First-principles data

When orthorhombic In2MnTeO8 (space group Cmmm, #65) is calculated with PBEsol, the bulk modulus K is 173 GPa.